{"formula": "AuRhSr2N", "sg": "#123", "xc": "GAM", "atomic volume [Å3/atom]": 23.6}
{"formula": "BiIn3Te4", "sg": "#139", "case": "(100) slab, film thickness 15.6 Å", "xc": "GGA-PBEsol", "WF [eV]": 4.27}
{"formula": "InAuSr", "sg": "#62", "xc": "GGA-PBEsol", "theoretical bandgap energy [eV]": 0.00}
{"formula": "Bi2CaBaLi2", "sg": "#12", "xc": "GGA-PBEsol", "atomic volume [Å3/atom]": 28.4}
{"formula": "Al2Pt7Ca3", "sg": "#12", "case": "neutral Pt-on-Ca antisite defect (PtCa) (20-fold site), supercell of 36 atoms", "xc": "r²SCAN", "average outward movement of the atoms coordinating the defect site [Å]": -0.057, "max. displacement of host atoms [Å]": 0.329}
{"formula": "In5Pt", "sg": "#11", "case": "(100) slab, film thickness 8.3 Å", "xc": "r²SCAN+SOC", "WF [eV]": 4.13}
{"formula": "GaPtGe", "sg": "#216", "case": "substitutional Au impurity at the Pt site (AuPt), 1 out of 8", "xc": "r²SCAN", "lattice parameter a [Å]": 5.986, "mean dopant–neighbour distance over the 8 closest atoms [Å]": 2.657, "per-atom volume change ΔV/V_0 [%]": 0.876}
{"formula": "Lu4Sr2BaO9", "sg": "#146", "xc": "GGA-PBEsol", "atomic volume [Å3/atom]": 15.4}
{"formula": "CoSe2", "sg": "P-3m1", "case": "sheet, 3 layers", "xc": "rVV10", "WF [eV]": 5.58}
{"formula": "Ga2Ti3N", "sg": "#213", "case": "(001) slab, film thickness 6.8 Å", "xc": "r²SCAN+rVV10", "WF [eV]": 3.83}
{"formula": "alamosite (lead metasilicate)", "case": "neutral native O interstitial (O_{i}), supercell of 60 atoms", "xc": "DD-RSH-CAM", "theoretical largest energy gap near the Fermi level [eV]": 5.275, "theoretical energy of the lowest unoccupied state relative to the highest occupied state [eV]": 5.275}
{"formula": "IrScO4", "sg": "#14", "case": "(010) slab, film thickness 7.6 Å", "xc": "r²SCAN+rVV10", "theoretical bandgap energy [eV]": 0.00}